Crystal  Space group  Case  Method  Remark  Result  lab value
YAgSSe  P21  P substituting for Se, 1 in 8  hybrid DFT (HSE06)  -  calculated maximum bandgap in the neighbourhood of the Fermi energy 1.673 eV; calculated highest occupied to lowest unoccupied eigenvalue gap 0.000 eV  -
BaPtTeO6  P312  -  DFT (r2SCAN)  -  average electron effective mass 1.45 m_0  -
AgCoCl3  -  neutral Cl vacancy defect (v_{Cl}) (site 1 of 3) in a sheet, 20-atom cell  DFT (r2SCAN)  not the ground state  thickness t measured between outermost atomic centres 7.763 Å; average outward relaxation of the first-neighbor shell around the defect 1.055 Å; largest host-atom relaxation distance 1.058 Å  -
Mn3Fe6Pt2Pd  Pmm2  Au-on-Pt substitution (Au_{Pt}) (next to 6 Fe, 6 Mn, 1 Pd and 1 Pt), 1 in 4  DFT (r2SCAN)  doubtful: the cells may differ in a second way, such as a distortion that only some of them made, so their differences needn't come from the stated change  substitution energy 0.8 eV  -
Zr4C3Si  P63/mmc  -  r2SCAN+D3(BJ)-ATM  doubtful  average DOS within approximately ±0.4 eV of the Fermi level 0.198 states/eV per atom  -
Ba2Au3  R-3m  -  DFT (PBEsol)  -  c33 37.66 GPa; c44 20.80 GPa; Hill-averaged Poisson ratio 0.338; polycrystalline longitudinal sound velocity 2.519 km s⁻¹; polycrystalline transverse sound velocity 1.248 km s⁻¹; Debye temperature from elastic wave velocities 133.6 K  -
Mn3Sb2  R-3m  (10-11) surface, 13.4 Å film  DFT (r2SCAN)  doubtful  E_surf 0.6 J/m^2  -
Cs2PbO2  P-1  -  hybrid DFT (HSE06)  -  formation energy per atom -1.2 eV/atom  -
ordered Ga0.8Al0.2As0.2Sb0.8  Cm  -  DFT (r2SCAN)  -  average DOS within approximately ±0.4 eV of the Fermi level 0.043 states/eV per atom  -
L21 TaCo2Al  -  Ru-on-Co substitution (Ru_{Co}), 1 in 16  DFT (PBEsol)  -  substitution energy -0.1 eV  -
ordered CuAl0.5Ga0.5Te2  C2  -  DFT (r2SCAN)  doubtful  average electron effective mass 0.23 m_0  -
CuPbAsS3  Pmn21  neutral H interstitial, 24-atom cell  hybrid DFT (HSE06)  doubtful: a hybrid seldom loses a moment, so this one has probably kept a false state from its start  calculated maximum bandgap in the neighbourhood of the Fermi energy 0.690 eV; calculated highest occupied to lowest unoccupied eigenvalue gap 0.000 eV; M_tot per cell 0.000 Bohr magnetons; largest single-site spin moment (m_max) 0.000 Bohr magnetons  undoped CuPbAsS3 (orthorhombic, Pmn21): band gap 1.31 eV
Ge9Si2C  P3m1  -  r2SCAN+rVV10  -  average DOS within approximately ±0.4 eV of the Fermi level 0.079 states/eV per atom  -
PdNiGe  P4/nmm  neutral He interstitial, 24-atom cell  hybrid DFT (HSE06)  -  average DOS within approximately ±0.4 eV of the Fermi level 0.155 states/eV per atom  -
ordered Sr0.5Ca0.5AgAs  P-3m1  (11-20) surface, 6.7 Å film  DFT (r2SCAN)  -  valence band maximum below the vacuum level 4.1 eV  -
3R-moly disulfide  R3m  vanadium-on-Mo substitution, 1 in 12  r2SCAN+D3(BJ)  -  lattice parameter along the a axis 3.178 Å; length of lattice vector c 18.13 Å; ⟨d⟩ from the doped site to its 6 NNs 2.346 Å; ΔV_atom/V_atom -1.268 %  -
HfTi2N3  P4/nmm  neutral Ti-on-Hf antisite, 48-atom cell, from the pure elements  hybrid DFT (HSE06)  doubtful: it includes the strain energy of another functional's geometry  formation energy E_f -0.2 eV  -
MgGa2SnN4  I-42m  vanadium-on-Sn substitution, 1 in 4  DFT (r2SCAN)  -  substitution energy -2.1 eV  -
SiTe2  -  Sn substituting for Si in a sheet, 1 in 8  BLYP  doubtful  valence band maximum below the vacuum level 4.9 eV  -
Y2ZnSn  P21/m  (010) surface, 8.4 Å film  SOGGA  -  work function 3.2 eV  -
Nb8Fe  Fmmm  (001) surface, 20.5 Å film  HSEsol  -  calculated band-gap energy 0.0 eV  -
Sc4Sb2PS  P2/m  neutral Sc-on-Sb antisite defect (Sc_{Sb}) (site 1 of 2), 32-atom cell, from the pure elements  PET-OMAD-S (machine-learned potential)  -  formation energy E_f 3.3 eV  -
Sr2Ni3  P-3m1  (10-10) surface, 10.5 Å film  hybrid DFT (HSE06)  -  calculated band-gap energy 0.0 eV  -
Pd8AuSn6  R-3  (0001) surface, 10.9 Å film  PET-OMat-S (machine-learned potential)  -  E_surf 0.5 J/m^2  -